r2SCAN gives TaRuCo (space group P63/mmc) (-1.5% uniaxial strain along [0001]) a unit-cell edge length a of 4.239 angstrom, a c of 5.204 angstrom, a volumetric mass density of 13.98 g/cm^3, a mean NN distance of 2.499 angstrom, a shortest center-to-vertex distance in the Co coordination polyhedron of 2.447 angstrom and a first-shell Co bond distance (max.) of 2.772 angstrom.
HSE06 gives Cd₄Se₂Te₃Zn (space group Imm2, #44) a unit-cell edge length a of 4.462 angstrom, a b-axis length of 4.463 angstrom, a c of 31.57 angstrom, a volumetric mass density of 5.578 g/cm^3 and a mean NN distance of 2.706 angstrom.